* amorphous InGaZnO4 quenched at 3 K/ps, Ga atom (bonded to 4 O; 3.44 Å from the defect) at an O vacancy (charge 0; the missing O was bonded to 1 Ga and 3 Zn; nearest metals Ga at 1.6 Å, Zn at 1.8 Å, Zn at 1.8 Å, Zn at 3.1 Å and Ga at 3.4 Å): r2SCAN (remark: such values missed their lab check; a learned potential made the glass) ⁷¹Ga QCC (C_Q) 33.4 MHz, electric field gradient asymmetry parameter 0.76